r2SCAN+rVV10 predicts that SiMe2Cl2 adsorbed on bare Si(100), with buckled dimers (p(2×2)) (associative (non-dissociative) adsorption at 0.85 nm⁻²) (remark: at best metastable, as a reacted form is lower in r2SCAN+rVV10) has a deformation energy of the surface of 0.09 eV, an adsorbate distortion energy of 0.08 eV, an interaction energy of the deformed adsorbate and surface of -0.77 eV and an Ec^nl contribution to E_ads of -0.28 eV.